M-phase (P21/c) ZrO₂ (110) film with 8 layers of metal ions and vacuum on both sides, at -1.5% biaxial strain, bare by r2SCAN+rVV10 (remark: not checked against measurements; the k-mesh can miss a band edge) -> χ (bulk CBM, two-surface average) 1.87 eV
reaction Mo(CH3C(CH2)(CH3)N)((CH3)3CN)* → Mo((CH3)3CN)* + CH3C(CH2)(CH3)N* on Mo/N-terminated β-Mo2N(001) by rev-vdW-DF2 -> Mo-N bond length in the transition state (breaking bond) 2.79 Å, ν‡ (magnitude of the imaginary frequency, fixed slab) 64 cm-1, net Bader charge of the adsorbate at the transition state -1.41 e, zero-point energy correction to the forward activation energy -0.04 eV
wurtzite OZn, ruthenium replacing zinc, in its lowest form at each charge by HSEsol (remark: not checked against measurements) -> lowest diagonal component of the elastic dipole tensor in its principal axes, for charge state +2 and a Fermi level at the valence band edge (positive if it swells the crystal) 6.1 eV, second-largest principal value of the elastic dipole tensor Pij at q = +2 with the Fermi level at the valence band edge (positive sign for expansion) 11.5 eV, largest elastic dipole eigenvalue at charge +2, Fermi energy at the valence-band maximum (positive if the lattice expands) 11.5 eV
clean Cu(111) surface, reaction [C4H9S]* + Ru(dmbd)(CO)3 → [C4H9S]Ru(dmbd)(CO)2* + CO (Ru(dmbd)(CO)3 = tricarbonyl(2,3-dimethylbutadiene)ruthenium) at a full inhibitor layer of butanethiol (bound by BuSH → C4H9S* + ½ H2; 6.1 per nm²), 1.48 nm² cell by optB88-vdW//r2SCAN+rVV10 (remark: not checked against measurements; from a constrained structure, not a true saddle) -> ΔETS (vs. separated reactants) 6.87 eV, activation energy from the adsorbed state 7.46 eV
an adlayer of tmeda on Si-terminated NiSi2(111), 1.15 nm² cell, tmeda: tetramethylethylenediamine by RPBE//rev-vdW-DF2 (remark: not checked against measurements; lies above a mixture of thinner and denser layers in rev-vdW-DF2) -> mean energy of adsorption per adsorbed species at 1.7 nm⁻² (more negative = stronger binding, zero = unbound) 0.04 eV
amorphous In-Ga oxide (In:Ga = 1:5), O atom (bonded to 3 Ga; 2.71 Å from the defect) at interstitial H (charge -1; as a hydroxyl; nearest metals Ga at 2.4 Å, Ga at 2.4 Å, In at 2.5 Å, In at 2.6 Å and Ga at 3.0 Å) by r²SCAN (remark: not checked against measurements; a learned potential made the glass; metals trap two of the electrons, and in HSE06 such forms are almost never as stable as charge +1; without the cell's charged background, about 0.2 eV higher per unit of positive charge; with the core hole its sign may differ) -> O 1s binding energy shift without final-state effects, relative to the O average in the defect-free film 0.53 eV, initial-state ΔBE(O 1s) vs. the same atom without the defect -0.20 eV
aqueous-phase H₂O₂ oxidation of the Ge-H bond in the GeH(GeH₃)₂-H cluster model of Ge, no further explicit waters, etchant at 1 mol/L, one-step oxidation by ωB97M-V/SMD//B3LYP-D4 (remark: this method missed its lab check; a closed shell was kept, though an open one is lower; probably too high, as this functional overestimates saddles with a long O-O bond) -> electronic energy of the transition state relative to the separated reactants (Ge-O forms, H-O forms, Ge-H breaks, O-O breaks and H transfer) 137.5 kJ/mol
structural model 2 of the Si(001)/SiO₂ interface, Si dangling bond (backed by three Si, a centre of the Pb family) near the interface, 1.2 Å into the Si from interface 2, total charge 0, reaction: Si• + H2 → Si-H + H by HSE06 (remark: one path at one site in one model; the released atom ends up bonded, not free; this method missed its lab check) -> energy of the initial state with respect to the neutral dangling bond plus free H₂ 0.36 eV, apparent activation energy relative to the separated neutral dangling bond and gas-phase H₂ 0.83 eV, FS energy referenced to the separated reactants, neutral dangling bond and gas-phase H₂ 0.23 eV, E(separated products) − E(separated reactants) 1.13 eV
gaseous Fe(NO), name: nitrosyliron by CCSD(T)//ωB97X-D3(BJ) (remark: not checked against measurements) -> vertical detachment energy of the anion 1.46 eV
BCl* + * → B* + Cl* on Mo(111), with * a surface site by rev-vdW-DF2 (remark: the saddle has no imaginary mode on a rigid slab; the saddle is mainly another motion than the bond's breaking) -> B-Cl bond length in the transition state (breaking bond) 1.93 Å, net Bader charge of the adsorbate at the transition state -0.89 e, zero-point energy correction to the forward activation energy -0.01 eV
Ruddlesden-Popper phase Sr₃Hf₂O₇, (001) film at +2% biaxial strain, space group Cmc21, the ideal Ruddlesden-Popper cell's axes a ≤ b, single domain at 0 K and fixed strain by r2SCAN+rVV10 with PBEsol's Born charges and ε∞ (remark: not checked against measurements; the cell is polar, so this may be a frozen ferroelectric's response) -> minimum principal static relative permittivity 15.9, middle principal value of the diagonalised static permittivity tensor 24.8, static dielectric constant εs (largest principal component) 52.6
face-centered cubic Rh, migration of the Au_Rh–V_Rh pair, path: the lowest for long-range travel by RPBE -> diffusion barrier 1.77 eV